Calculated properties

[r²SCAN+D3(BJ)] Na2O (Pn-3m), at 2 GPa: calculated smallest direct gap = 1.093 eV